First-principles data

HSEsol gives a neutral N interstitial in Th7Te12 (space group P-6) (38-atom cell) an electronic density of states near the Fermi level (within about 0.4 eV) of 0.194 states/eV per atom.

HSE06 predicts that a (001)-oriented Co<sub>2</sub>Cu<sub>2</sub>Al surface (space group I4/mmm) (7.1 Å thick) (remark: doubtful: the run may have ended in a false, metastable or unconverged electronic or spin state) has a work function Φ of 4.5 eV.

PBEsol gives a neutral Mn vacancy (8-fold site) in Mn3Al4 (space group I4/mmm) (35-atom cell) an electronic density of states near the Fermi level (within about 0.4 eV) of 0.636 states/eV per atom, a degree of spin polarisation around E<sub>F</sub> of -23.80 %, a total magnetization of the cell of 2.794 μ_B and a largest atomic spin magnetic moment of 1.252 μ_B.

PBEsol predicts that a neutral V-on-Ru antisite in VRuCoGa (space group P4mm) (32-atom cell) has an electronic density of states near the Fermi level (within about 0.4 eV) of 0.852 states/eV per atom, a total magnetization of the cell of 0.050 μ_B and a largest atomic spin magnetic moment of 0.530 μ_B.